| crystal | case | method | remark | C$_Q$(⁷⁵As) [MHz] | integrated spin magnetization in the atom's Voronoi volume [electrons] |
|---|---|---|---|---|---|
| zinc-blende GaAs | Mg–H complex ($\mathrm{Mg_{Ga}}$–$\mathrm{H_{i}}$), charge -1, spin 1/2, about Cs symmetry, nucleus: As with 4 Ga at 2.44 to 2.46 Å, 5.73 Å from the atom with the most spin | DD-PBE0 on HSE06 geometries | this charge is never the stable one; not fully relaxed | -7.33 | 0.061 |